First-principles data

According to LAK on r2SCAN geometries, a Zn atom (bonded to 4 O; to 5 O without the defect; 3.60 Å from the defect) at interstitial H (charge -1; as a hydroxyl; nearest metals Ga at 2.4 Å, In at 2.6 Å, Ga at 2.7 Å, Ga at 2.9 Å and Zn at 3.1 Å) in amorphous InGaZnO4 (cooled at 3 K/ps) (remark: such values missed their lab check; a learned potential made the glass; metals trap two of the electrons, and in HSE06 such forms are almost never as stable as charge +1) has a C_Q (e²qQ/h) of ⁶⁷Zn of 22.8 MHz.